Simulation summary

PBEsol gives rhombohedral Ca<sub>4</sub>Co<sub>3</sub>Ir<sub>3</sub>Pb<sub>2</sub> in No. 166 (superlattice, 2/2 stacking) a density of states within about 0.4 eV of the Fermi energy of 1.003 states/eV per atom, a spin polarization near the Fermi level of -30.11 % and a maximum atom-resolved spin moment of 1.235 μ_B.